CeIrSi3 in I4mm was studied in r²SCAN, where its shear elastic modulus equals 71 GPa and its Young modulus equals 180 GPa.

Within r2SCAN+rVV10, InSb2Se in C2/m is found to have a shear elastic modulus of 12 GPa and a Young modulus of 29 GPa.

Within r²SCAN, Y7Rh3 in P63mc is found to have a shear elastic modulus of 21 GPa and a Young modulus of 57 GPa.

Experiment gives As2S3 (amorphous) a shear modulus of 6.1 GPa and a Young's modulus of 16.3 GPa. Within r2SCAN+rVV10, orpiment (diarsenic trisulfide) in P2_1/c is found to have a shear elastic modulus of 14 GPa and a Young modulus of 34 GPa.

Within r²SCAN, Y2MgS3 in P-3m1 is found to have a shear elastic modulus of 48 GPa and a Young modulus of 122 GPa.

Zn2SiO4-III in Pnma was studied in r2SCAN+rVV10, where its shear elastic modulus equals 36 GPa and its Young modulus equals 95 GPa.

NaZn2GaTe4 in I-4 was studied in r²SCAN, where its shear elastic modulus equals 13 GPa and its Young modulus equals 36 GPa.

Within r²SCAN, LiSrGa4 in P6/mmm is found to have a shear elastic modulus of 24 GPa and a Young modulus of 61 GPa.

Within r2SCAN+D4, As8S3 in R-3m is found to have a shear elastic modulus of 15 GPa and a Young modulus of 38 GPa.

Within r2SCAN+rVV10, Ca2CuBe2P3 in P6_3/mmc is found to have a shear elastic modulus of 59 GPa and a Young modulus of 144 GPa.

NiAs-type titanium monoantimonide was studied in LDA, where its shear elastic modulus equals 51 GPa and its Young modulus equals 132 GPa.

Ga2Ti5N3 in R-3m was studied in r²SCAN, where its shear elastic modulus equals 123 GPa and its Young modulus equals 301 GPa.

Within r²SCAN, 1T-hafnium ditelluride in P-3m1 is found to have a shear elastic modulus of 16 GPa and a Young modulus of 37 GPa.

Within r²SCAN, BaH(OH) in P4/nmm is found to have a shear elastic modulus of 25 GPa and a Young modulus of 63 GPa.

Ti2Pd3 in Cmcm was studied in r²SCAN, where its shear elastic modulus equals 41 GPa and its Young modulus equals 114 GPa.

Within r²SCAN, Zr2Mn3Ni in R-3m is found to have a shear elastic modulus of 82 GPa and a Young modulus of 197 GPa.

Within r²SCAN, La3Mn4Sn4 in Immm is found to have a shear elastic modulus of 45 GPa and a Young modulus of 109 GPa.

HfV2O6 in Pbcn was studied in r2SCAN+U, where its shear elastic modulus equals 99 GPa and its Young modulus equals 261 GPa.

ordered GaTe0.25Se0.75 in Cm was studied in r2SCAN+rVV10, where its shear elastic modulus equals 18 GPa and its Young modulus equals 46 GPa.

Within r²SCAN, Mg5Tl2 in Ibam is found to have a shear elastic modulus of 20 GPa and a Young modulus of 51 GPa.

Mg2Ru3O8 in C2/m was studied in r2SCAN+U, where its shear elastic modulus equals 52 GPa and its Young modulus equals 139 GPa.

Within r²SCAN, HfTiInN in P-3m1 is found to have a shear elastic modulus of 100 GPa and a Young modulus of 246 GPa.

Within r²SCAN, FeNi5P in P4/mmm is found to have a shear elastic modulus of 97 GPa and a Young modulus of 253 GPa.

Within r²SCAN, Al3Si in Pm-3m is found to have a shear elastic modulus of 21 GPa and a Young modulus of 59 GPa.